DFT results

1. Ga6Te5Se, Sn substituting for Ga (site 2 of 6) in a sheet, 1 in 18: LDA (remark: doubtful: it includes the strain energy of another functional's geometry) substitution energy 1.02 eV
2. Cd3HgS3Te (space group Pmm2): r²SCAN unit cell dimension a 4.304 Å, lattice parameter b 4.309 Å, lattice parameter c 11.97 Å
3. NiCa₄O₆ (space group R3̄c, rhombohedral), substitutional Pt on the Ni site, 1 out of 4: GGA-PBEsol substitution energy 0.39 eV
4. SnAu₄GeSb₂ (space group Imma, orthorhombic): GGA-PBEsol density of states within about 0.4 eV of the Fermi energy 0.422 states/eV per atom
5. InCu₄Pd (space group F4̄3m, cubic), neutral interstitial H, 24-site supercell: rev-vdW-DF2 density of states within about 0.4 eV of the Fermi energy 0.334 states/eV per atom
6. Nb₂PtS₄Se₂ (space group C2/m, monoclinic), neutral Pt-on-S antisite defect (next to 3 Nb), 27-atom cell, μ_i = μ_i(pure element): LDA (remark: doubtful: it includes the strain energy of another functional's geometry) formation energy E_f 2.37 eV
7. Mg₂BaGe₂ (space group I4/mmm, tetragonal), substitutional Li on the Mg site, 1 out of 10: r²SCAN density of states within about 0.4 eV of the Fermi energy 0.227 states/eV per atom
8. Al₄Ni₃Ti (space group I4/mmm, tetragonal): SevenNet-0 (machine-learned potential) bulk modulus B_0 153 GPa
9. chalcopyrite ZnGeAs2 (space group I-42d), Ta substituting for Zn, 1 in 8: PET-OMat-S (machine-learned potential) substitution energy 2.17 eV
10. In2PbBr6 (space group R3), neutral Cu interstitial, 36-atom cell: r²SCAN+rVV10 theoretical largest spacing between adjacent energy levels near the Fermi level 1.119 eV, theoretical energy gap between occupied and unoccupied states 0.392 eV
11. AuBa₂P (space group R3̄m, rhombohedral), neutral interstitial Ba, 28-atom cell, μ_i = μ_i(pure element): r²SCAN (remark: doubtful) formation energy E_f 1.02 eV
12. Ni₈Pt₂FeMn (space group C2/m, monoclinic): r²SCAN bulk modulus B_0 210 GPa